crystal	symmetry	method	R at λ = 450 nm [%]	R at λ = 550 nm [%]	R at λ = 633 nm [%]	R at λ = 650 nm [%]
ScZr2Pd3	P4/mmm	DFT (r2SCAN)	28	54	70	71
Ca2Rh5GaSi2	P4/mbm	DFT (r2SCAN)	43	52	52	52
La2Ni3AuGa4	P-4m2	DFT (r2SCAN)	48	56	59	60
Sr2Mg2Zn	#15	DFT (r2SCAN)	63	68	68	68
Y4Ga5Si2	#10	DFT (r2SCAN)	51	49	51	51
NbRuB	#51	DFT (r2SCAN)	58	57	58	58
Li2PtH2	Immm	DFT (r2SCAN)	58	63	64	64
MoIrZn	#99	DFT (r2SCAN)	61	60	58	58
Y2Zn3Ge	#69	DFT (r2SCAN)	42	44	50	51
ScZn2Ga3	#65	DFT (r2SCAN)	69	68	69	69
Pt8Ge	#139	DFT (r2SCAN)	64	65	66	67
ZrNiIn2	Cmcm	DFT (r2SCAN)	46	47	53	52